Compound; Symmetry; System; Functional; Remark; Result
Ru2TaTi; Fm-3m; -; GGA-PBEsol; doubtful; electronic DOS in a window of about ±0.2 eV centered on the Fermi energy 0.827 states/eV per atom
CoNi2Cu3; Pmmm; (110) surface, 6.2 Å film; GGA-PBE; -; "electronic DOS in a window of about ±0.2 eV centered on the Fermi energy 0.960 states/eV per atom; near-E_F spin polarization -63.15 %; largest on-site spin moment 1.867 μB"
L12 Pt3Sc(111); -; 6.9 Å thick; AM05; -; electronic DOS in a window of about ±0.2 eV centered on the Fermi energy 0.982 states/eV per atom
YTh3; Pm-3m; (111) surface, 5.7 Å film; r2SCAN+D3(BJ); doubtful; electronic DOS in a window of about ±0.2 eV centered on the Fermi energy 1.445 states/eV per atom
CoCuNi; P3m1; -; GGA-PBE; -; "electronic DOS in a window of about ±0.2 eV centered on the Fermi energy 1.122 states/eV per atom; mean Fermi velocity ⟨v_F⟩ 2.913 10⁵ m/s; near-E_F spin polarization -69.03 %; largest on-site spin moment 1.654 μB"
CTi; -; (001) thin film, about 13 Å thick, with hafnium in place of the outermost titanium; GGA-PBEsol; -; electronic DOS in a window of about ±0.2 eV centered on the Fermi energy 0.174 states/eV per atom
CdO; -; (001) film, about 7 Å thick, with Mn for the outermost Cd; GGA-PBE; -; "electronic DOS in a window of about ±0.2 eV centered on the Fermi energy 0.068 states/eV per atom; near-E_F spin polarization 97.71 %; largest on-site spin moment 4.893 μB"
Nb; -; (001) thin film, ≈12-Å-thick layer; r2SCAN+rVV10; -; electronic DOS in a window of about ±0.2 eV centered on the Fermi energy 1.206 states/eV per atom
Al; -; (001) thin film, about 10 Å thick, with indium in place of the outermost aluminum; PBEsol+SOC; -; electronic DOS in a window of about ±0.2 eV centered on the Fermi energy 0.431 states/eV per atom
B2Ta; -; (11-20) thin film, ≈9-Å-thick layer; PW91; -; electronic DOS in a window of about ±0.2 eV centered on the Fermi energy 0.281 states/eV per atom
TiWSi4; F222; (110) surface, 4.0 Å film; vdW-DF2; -; electronic DOS in a window of about ±0.2 eV centered on the Fermi energy 0.598 states/eV per atom
SiTi(010); Cmmm; 8.4 Å thick; GGA-PBE; -; electronic DOS in a window of about ±0.2 eV centered on the Fermi energy 0.896 states/eV per atom
FeNi; -; (101) thin film, about 8 Å thick, with ruthenium in place of the outermost iron; GGA-PBE; -; "electronic DOS in a window of about ±0.2 eV centered on the Fermi energy 1.152 states/eV per atom; near-E_F spin polarization -12.29 %; largest on-site spin moment 2.714 μB"
IrGe; Pnma; (010) surface, 7.1 Å film; DFT-LDA; -; electronic DOS in a window of about ±0.2 eV centered on the Fermi energy 0.515 states/eV per atom
rock-salt SSc(001); Fm-3m; 10.3 Å thick; r²SCAN; -; electronic DOS in a window of about ±0.2 eV centered on the Fermi energy 0.615 states/eV per atom
Al5In(010); C2/m; 18.2 Å thick; GGA-PBE; doubtful; electronic DOS in a window of about ±0.2 eV centered on the Fermi energy 0.427 states/eV per atom